First-principles data

aqueous-phase [VO2(C2H4O2)2(H2O)2]+, distorted octahedral, singlet, ligand bound by 2 carboxyl O, protonated at carboxyl O ×2; ligand, in any protonation state: acetate by ωB97M-V/SMD//B3LYP-D4 with no outer waters => lowest V–O(carboxyl) Wiberg bond index 0.13, V–O(ligand carboxyl) Wiberg bond order (max.) 0.24, lowest Wiberg bond index (WBI) among the vanadium–oxo bonds 1.80, highest WBI among the V–oxo bonds 2.00, lowest V–OH2 Wiberg bond index 0.35, greatest V–Ow Wiberg index among the water ligands 0.36